1. VSbCl [P3m1, No. 156], fixed TaSbCl cell: PBE+D3(BJ) average band velocity magnitude at E$_F$ 1.942 10⁵ m/s, largest local magnetic moment (spin contribution) 0.947 μB
2. ZnHgSeTe [R3m]: Stillinger-Weber (force field) (remark: without LO-TO splitting) top zone-centre optical mode 306 1/cm
3. GeTe, two-dimensional crystal, ε$_{biax}$ = +1% in plane: PBEsol CBM depth below vacuum 3.47 eV
4. CrSSe [P3m1, No. 156]: rev-vdW-DF2 electronic density of states near the Fermi level (within about 0.2 eV) 0.580 states/eV per atom, average band velocity magnitude at E$_F$ 3.283 10⁵ m/s, near-E$_F$ spin polarization 76.10 %, largest local magnetic moment (spin contribution) 2.361 μB
5. TiPtS$_4$ [C2/m, No. 12], fixed ZrPtS$_4$ cell: r2SCAN m$_h$* (harmonic average over directions) 0.946 mₑ
6. δ-MoN [P6$_3$mc, No. 186], under biaxial strain of -1% in the (0001) plane: PBEsol length of lattice vector a 5.623 Å, c lattice constant 5.650 Å, crystal density 9.441 g/cm3, nearest-neighbor distance averaged over all atoms 2.126 Å, out-of-plane strain ε$_⊥$ for the (0001) orientation 0.619 %; vs experiment: unstrained MoN (hexagonal): density = 9.2 g/cm³ (298 K); unstrained MoN (hexagonal, N superlattice, P63mc): a = 5.725, c = 5.608 Å
7. Cu: PBE electronic density of states near the Fermi level (within about 0.2 eV) 0.304 states/eV per atom, average band velocity magnitude at E$_F$ 10.89 10⁵ m/s
8. BaTi$_2$Cr$_2$O$_9$ [Pmmn, No. 59]: r2SCAN largest local magnetic moment (spin contribution) 2.170 μB